Q: What does r2SCAN+rVV10 give for C16H16BLiO20 (space group I-4)?
A: The volume is 9.9 Å³/atom.

Q: What does r2SCAN+rVV10 give for C17H14O3S2 (space group P-1, #2)?
A: The formation energy is -0.12 eV/atom.

Task: estimate the r2SCAN + SOC result for In2S3 (indium sulfide) (space group Fddd, #70).
Answer: valence spin splitting 0.00 meV, valence spin splitting coefficient α 0.00 eV Å, conduction spin splitting 0.00 meV and conduction spin splitting coefficient α 0.00 eV Å

Task: estimate the r2SCAN meta-GGA result for the Mg-Cu-Ga compound Mg8CuGa2 (space group C2/m, #12).
Answer: plasma frequency 5.30 eV, rms Fermi velocity 8.21 ×10⁵ m/s, resistivity times mean free path 15.0 ×10⁻¹⁶ Ω m², lowest plasma frequency 5.03 eV, highest plasma frequency 5.61 eV and resistivity times mean free path along best axis 13.8 ×10⁻¹⁶ Ω m²

Q: What does r2SCAN meta-GGA give for BaMnN3 (space group Cmcm)?
A: The density is 5.18 g/cm³.

Task: estimate the r2SCAN meta-GGA result for the 237Np Mössbauer effect in RbPaNpO6 (rubidium protactinium neptunium oxide) (space group Imma, #74).
Answer: isomer shift against NpAl2 (Np) -62 mm/s

Q: What does r2SCAN meta-GGA give for AgCd(SO4)2 (space group C2/m, #12)?
A: The hole mass (along b) is 1.4 m_e, the hole mass (at 2° from a) is 2.0 m_e and the hole mass (at 2° from the normal to the ab plane) is 2.1 m_e.

Task: estimate the r2SCAN+rVV10 result for NbNiSe5 (niobium nickel selenide) (space group Cmcm, #63).
Answer: field gradient Vzz (Ni) -0.78 ×10²¹ V/m², field gradient's asymmetry (Ni) 0.89, quadrupole coupling size (Ni) 3.04 MHz, highest NQR line (Ni) 1.70 MHz, field gradient Vzz (Nb) -2.55 ×10²¹ V/m² and field gradient's asymmetry (Nb) 0.32

Q: What does r2SCAN meta-GGA give for the Y-Pd-Ag compound Y3Pd5Ag (space group P63/mcm, #193)?
A: The resistivity times mean free path along worst axis is 17.1 ×10⁻¹⁶ Ω m².

Q: What does r2SCAN meta-GGA give for the W-Rh-Pt compound W2Rh2Pt (space group C2/c, #15)?
A: The states at Fermi level with spin-orbit coupling is 0.68 per eV per atom and the cohesive energy with spin-orbit coupling is 6.33 eV/atom.

Q: What does r2SCAN meta-GGA give for the Pd-In-Ga compound Pd2InGa (space group P63/mmc, #194)?
A: The unscreened plasma energy of free electrons is 6.00 eV, the least unscreened plasma energy over polarisations is 4.11 eV, the lowest plasmon is 12.77 eV, the plasmonic quality −ε1/ε2 at 633 nm is 0.10, the sunlight absorbed by an opaque piece is 37 % and the daylight through a 10 nm film is 25 %.

Q: What does r2SCAN meta-GGA give for Ca7Cu17O24 (space group Pm)?
A: The mean electron effective mass is 3.00 m_e.

Task: estimate the r2SCAN meta-GGA result for the Sr-Y-Cu compound SrYCu10 (space group Pmmm, #47).
Answer: plasma frequency 5.20 eV, rms Fermi velocity 5.73 ×10⁵ m/s, resistivity times mean free path 11.9 ×10⁻¹⁶ Ω m², lowest plasma frequency 3.81 eV, highest plasma frequency 6.92 eV and resistivity times mean free path along best axis 7.26 ×10⁻¹⁶ Ω m²

Q: What does r2SCAN meta-GGA give for the Mg-Zr-Pt-Bi compound MgZrPt2Bi2 (space group I-42d, #122)?
A: The states at Fermi level with spin-orbit coupling is 0.03 per eV per atom.

Task: estimate the r2SCAN meta-GGA result for Sc5Mg2Rh2Pd (space group P4/mbm).
Answer: resistivity times mean free path along worst axis 27.5 ×10⁻¹⁶ Ω m²

Q: What does r2SCAN meta-GGA give for Mg2AlTi3S8 (magnesium aluminum titanium sulfide) (space group R-3m, #166)?
A: The resistivity times mean free path along worst axis is 531 ×10⁻¹⁶ Ω m² and the spin polarisation of current is 100 %.

Q: What does r2SCAN+U give for ZnMoF6 (zinc molybdenum fluoride) (space group P-31c, #163)?
A: The volume is 12.8 Å³/atom.

Q: What does r2SCAN meta-GGA give for Sn2Nb2O7 (tin niobium oxide) (space group Fd-3m, #227)?
A: The bulk modulus is 153 GPa.

Q: What does r2SCAN meta-GGA give for RbTl2Al3F12 (rubidium thallium aluminum fluoride) (space group R-3m, #166)?
A: The electrons per atom (filled shells, Al 3p) is 0.5, the band centre from the valence band top (filled shells, Al 3p) is -4.09 eV, the electrons per atom (filled shells, F 2p) is 5.7 and the band centre from the valence band top (filled shells, F 2p) is -2.49 eV.

Task: estimate the r2SCAN + SOC result for orthorhombic Ba2SiO4.
Answer: valence spin splitting 0.00 meV, valence spin splitting coefficient α 0.00 eV Å, conduction spin splitting 0.00 meV and conduction spin splitting coefficient α 0.00 eV Å

Q: What does r2SCAN+rVV10 give for Cs2NpO2Cl4 (space group I4/mmm, #139)?
A: The mean electron effective mass is 7.10 m_e.

Task: estimate the r2SCAN meta-GGA result for Tl2GeF6 (space group P-3m1, #164).
Answer: hole mass (in the ab plane) 1.7 m_e and hole mass (along c) 6.5 m_e

Q: What does r2SCAN meta-GGA give for HfTi3Si4 (hafnium titanium silicide) (space group Pm, #6)?
A: The permittivity at 633 nm (ε1) is 2.3 and the permittivity at 633 nm (ε2) is 18.

Q: What does r2SCAN meta-GGA give for the Ni-Pt compound NiPt8 (space group I4/mmm, #139)?
A: The largest spin moment within a sphere is 1.19 μB and the best other order less best altermagnet is -28 meV per magnetic atom.

Q: What does r2SCAN+rVV10 give for Mg5SnCl12 (magnesium tin chloride) (space group C2/m, #12)?
A: The energy above hull is 35 meV/atom, the cohesive energy is 3.60 eV/atom, the density is 2.63 g/cm³ and the formation energy with spin-orbit coupling is -2.024 eV/atom.

Q: What does r2SCAN+rVV10 give for C16H15NO3S (space group P-1)?
A: The mean Bader basin volume (C) is 10.6 Å³, the mean Bader basin volume (H) is 6.0 Å³, the mean Bader basin volume (O) is 17.5 Å³, the mean Bader basin volume (N) is 11.4 Å³ and the mean Bader basin volume (S) is 5.8 Å³.

Q: What does r2SCAN+rVV10 give for In2VTe4 (indium vanadium telluride) (space group P-3m1, #164)?
A: The largest spin moment within a sphere is 2.60 μB.

Q: What does r2SCAN+U give for Ag2CuNiF6 (space group P21/c)?
A: The elastic constant (C11) is 118 GPa, the elastic constant (C12) is 69.6 GPa, the elastic constant (C13) is 72.2 GPa, the elastic constant (C22) is 111 GPa, the elastic constant (C23) is 67.4 GPa and the elastic constant (C33) is 110 GPa.

Task: estimate the r2SCAN+rVV10 result for the 119Sn Mössbauer effect in La2SnCl2 (lanthanum tin chloride) (space group P-3m1, #164).
Answer: isomer shift against CaSnO3 or SnO2 (Sn) 1.90 mm/s, quadrupole splitting (Sn) 0.11 mm/s, field gradient Vzz (Sn) -1.37 ×10²¹ V/m² and field gradient's asymmetry (Sn) 0.00

Q: What does r2SCAN+rVV10 shifted to the HSE06 gap give for PdPt3S8 (palladium platinum sulfide) (space group R-3m, #166)?
A: The calculated onset above band gap is 0.29 eV, the onset of direct absorption at 10 per μm is 1.82 eV, the direct absorption at 589 nm is 14 per μm and the efficiency of an ideal solar cell 0.5 μm thick by direct absorption is 22.6 %.

Q: What does r2SCAN + SOC give for the Rb-Bi compound RbBi (space group P21/c, #14)?
A: The valence spin splitting is 0.00 meV, the valence spin splitting coefficient α is 0.00 eV Å, the conduction spin splitting is 0.00 meV and the conduction spin splitting coefficient α is 0.00 eV Å.

Q: What does r2SCAN meta-GGA give for V12MoSi3 (vanadium molybdenum silicide) (space group Pmmm, #47) (remark: metallic, and in good metals electrons carry most of the heat)?
A: The bulk over shear modulus is 2.31, the longitudinal sound speed is 7.20 km/s, the transverse sound speed is 3.77 km/s, the mean sound speed is 4.22 km/s, the Debye temperature is 533 K and the minimum lattice thermal conductivity is 1.5 W/(m K).